{"compound": "RuMnPtNi", "space_group": "Pmmm", "method": "SevenNet-0 (machine-learned potential)", "E_form [eV per atom]": -0.11}